[DD-RSH-CAM with spin-orbit coupling] BaCu2SnSe4 (Ama2): calculated minimum direct energy gap less the fundamental gap with the dielectric-dependent range-separated hybrid DD-RSH-CAM = 0.00 eV
[DD-RSH-CAM] Si(SO4)2 (C2/c): calculated minimum direct energy gap less the fundamental gap with the dielectric-dependent range-separated hybrid DD-RSH-CAM = 0.10 eV
[DD-RSH-CAM] BeAl2SiN4 (I-42m): calculated minimum direct energy gap less the fundamental gap with the dielectric-dependent range-separated hybrid DD-RSH-CAM = 0.00 eV
[DD-RSH-CAM with spin-orbit coupling] AgIn5Te8 (P-42m): calculated minimum direct energy gap less the fundamental gap with the dielectric-dependent range-separated hybrid DD-RSH-CAM = 0.00 eV
[DD-RSH-CAM with spin-orbit coupling] Ga2GeO5 (P-1): calculated minimum direct energy gap less the fundamental gap with the dielectric-dependent range-separated hybrid DD-RSH-CAM = 0.07 eV
[DD-RSH-CAM with spin-orbit coupling] chalcopyrite ZnSnAs2: calculated minimum direct energy gap less the fundamental gap with the dielectric-dependent range-separated hybrid DD-RSH-CAM = 0.00 eV
[DD-RSH-CAM with spin-orbit coupling] K3SbS4 (Cmc21): calculated minimum direct energy gap less the fundamental gap with the dielectric-dependent range-separated hybrid DD-RSH-CAM = 0.00 eV
[DD-RSH-CAM with spin-orbit coupling] Ag2ZnSiO4 (Pc): calculated minimum direct energy gap less the fundamental gap with the dielectric-dependent range-separated hybrid DD-RSH-CAM = 0.10 eV
[DD-RSH-CAM] Ba2NdAlO5 (P21) (remark: 4f levels left out): calculated minimum direct energy gap less the fundamental gap with the dielectric-dependent range-separated hybrid DD-RSH-CAM = 0.03 eV
[DD-RSH-CAM with spin-orbit coupling] AgIn5Se8 (P-42m): calculated minimum direct energy gap less the fundamental gap with the dielectric-dependent range-separated hybrid DD-RSH-CAM = 0.04 eV
[DD-RSH-CAM with spin-orbit coupling] KTaO3 (Pm-3m): calculated minimum direct energy gap less the fundamental gap with the dielectric-dependent range-separated hybrid DD-RSH-CAM = 0.62 eV
[DD-RSH-CAM with spin-orbit coupling] MgCdZn2Te4 (I-42m): calculated minimum direct energy gap less the fundamental gap with the dielectric-dependent range-separated hybrid DD-RSH-CAM = 0.00 eV
[DD-RSH-CAM with spin-orbit coupling] SiSe (Pmna): calculated minimum direct energy gap less the fundamental gap with the dielectric-dependent range-separated hybrid DD-RSH-CAM = 0.00 eV
[DD-RSH-CAM with spin-orbit coupling] langasite-type Ba3Ga3NbSi2O14: calculated minimum direct energy gap less the fundamental gap with the dielectric-dependent range-separated hybrid DD-RSH-CAM = 0.12 eV
[DD-RSH-CAM with spin-orbit coupling] CdZn2S3 (Cmc21): calculated minimum direct energy gap less the fundamental gap with the dielectric-dependent range-separated hybrid DD-RSH-CAM = 0.00 eV
[DD-RSH-CAM with spin-orbit coupling] AgCdAlTe3 (I-42d): calculated minimum direct energy gap less the fundamental gap with the dielectric-dependent range-separated hybrid DD-RSH-CAM = 0.00 eV
[DD-RSH-CAM with spin-orbit coupling] ZrOSe (P213): calculated minimum direct energy gap less the fundamental gap with the dielectric-dependent range-separated hybrid DD-RSH-CAM = 0.71 eV
[DD-RSH-CAM with spin-orbit coupling] BaCa2(AsO4)2 (R-3): calculated minimum direct energy gap less the fundamental gap with the dielectric-dependent range-separated hybrid DD-RSH-CAM = 0.06 eV
[DD-RSH-CAM] Ca4Al2Si2O11 (C2): calculated minimum direct energy gap less the fundamental gap with the dielectric-dependent range-separated hybrid DD-RSH-CAM = 0.00 eV
[DD-RSH-CAM with spin-orbit coupling] LiZn3GaS5 (P1): calculated minimum direct energy gap less the fundamental gap with the dielectric-dependent range-separated hybrid DD-RSH-CAM = 0.00 eV
[DD-RSH-CAM with spin-orbit coupling] Mg2CdS3 (Cc): calculated minimum direct energy gap less the fundamental gap with the dielectric-dependent range-separated hybrid DD-RSH-CAM = 0.00 eV
[DD-RSH-CAM with spin-orbit coupling] SrY2F8 (C2/m): calculated minimum direct energy gap less the fundamental gap with the dielectric-dependent range-separated hybrid DD-RSH-CAM = 0.00 eV
[DD-RSH-CAM with spin-orbit coupling] wurtzite InP (P63mc): calculated minimum direct energy gap less the fundamental gap with the dielectric-dependent range-separated hybrid DD-RSH-CAM = 0.00 eV
[DD-RSH-CAM with spin-orbit coupling] scheelite-type NaReO4: calculated minimum direct energy gap less the fundamental gap with the dielectric-dependent range-separated hybrid DD-RSH-CAM = 0.00 eV